triclinic PtPdS4Cl4 (P-1) was studied in HISS (remark: doubtful: it includes the strain energy of another functional's geometry), where its energy relative to the composition-weighted average of PtS2Cl2 and PdS2Cl2 in their C2/m forms equals 0.544 meV atom⁻¹.